Computed values

r2SCAN+rVV10 run on Mo(110) (clean surface), methanesulfonic acid adsorbed, in-plane cell area 1.12 nm² (remark: a lower, reacted state exists) finished: d(O_ads–Mo_surf), shortest = 2.32 Å, largest O-H bond stretch on adsorption = 7 %, net Bader charge of the adsorbed molecule = -0.18 e